DFT results

compound; symmetry; system; functional; result
LiMnSb; P4/nmm; neutral Sb-on-Mn antisite, 24-atom cell; PBEsol+SOC; "net magnetic moment of the simulation cell (spin only) 3.998 Bohr magnetons; maximum spin magnetic moment on a single atom 3.873 Bohr magnetons; largest magnitude of the atomic orbital moment μL 0.042 Bohr magnetons"
intermetallic Ta2VMo3 (101) surface; #123; 11.9 Å film; r2SCAN+SOC; calculated band gap 0.00 eV